DFT results

| Formula | Space group | System | Functional | Result |
|---|---|---|---|---|
| C6H4ClNO2 | P1 | at 2 GPa | mBEEF | theoretical direct band gap 3.565 eV |
| Sn2 Sr1 | P-3m1 | - | PET-MAD-S 1.6 (machine-learned potential) | isotropic shear modulus μ (Hill approximation) 20.15 GPa; VRH Young's modulus 51.45 GPa; elastic constant C11 78.01 GPa; elastic constant C12 23.81 GPa; elastic constant C13 28.23 GPa; elastic constant C33 42.45 GPa |
| Ge1 Hf2 N4 | I-42d | - | PBEsol | S-wave velocity of the polycrystalline material 2.880 km s⁻¹; Debye temperature from elastic wave velocities 411.7 K |
| Mo1 Ta2 | P4/mmm | - | MACE-MPA-0 (machine-learned potential) | formation energy per atom -0.13 eV/atom |